Simulation summary

O vacancy with one extra N atom near the interface between (001)-oriented bixbyite In2O3 and an amorphous Al2O3 overlayer, at a depth of 0.1 Å in amorphous Al2O3 from interface 1 by DFT-HSE06 (remark: one site in one model; shallow levels aren't counted; includes a wider rearrangement of the stack) => ground-state defect charge q for εF at the valence-band maximum of In2O3 (bixbyite) 3 e, charge state of lowest formation energy with EF at the CBM of In2O3 in the bixbyite structure -1 e